HSE06 + SOC run on Lu(SeO3)F [P21/m], holes finished: Seebeck coefficient α for a doping density of 1e+18/cm³ at room temperature = 686 μV/K, Seebeck coefficient α for a doping density of 1e+19/cm³ at room temperature = 488 μV/K, Seebeck coefficient α for a doping density of 1e+20/cm³ at room temperature = 291 μV/K, Seebeck coefficient α for a doping density of 1e+21/cm³ at room temperature = 110 μV/K
HSE06 + SOC run on CaGeF6 [R-3], free holes (remark: The holes are so heavy that they may hop rather than move in bands, which the calculation assumes) finished: Seebeck coefficient α for a doping density of 1e+18/cm³ at room temperature = 917 μV/K, Seebeck coefficient α for a doping density of 1e+19/cm³ at room temperature = 719 μV/K, Seebeck coefficient α for a doping density of 1e+20/cm³ at room temperature = 521 μV/K, Seebeck coefficient α for a doping density of 1e+21/cm³ at room temperature = 324 μV/K
r²SCAN + SOC run on Ba2SrUO6 [P21/c], holes finished: Seebeck coefficient α for a doping density of 1e+18/cm³ at room temperature = 723 μV/K, Seebeck coefficient α for a doping density of 1e+19/cm³ at room temperature = 525 μV/K, Seebeck coefficient α for a doping density of 1e+20/cm³ at room temperature = 332 μV/K, Seebeck coefficient α for a doping density of 1e+21/cm³ at room temperature = 160 μV/K
HSE06 + SOC run on Sr2Ca(BO3)2 [C2/m], electron transport finished: Seebeck coefficient α for a doping density of 1e+18/cm³ at room temperature = -424 μV/K, Seebeck coefficient α for a doping density of 1e+19/cm³ at room temperature = -232 μV/K, Seebeck coefficient α for a doping density of 1e+20/cm³ at room temperature = -79 μV/K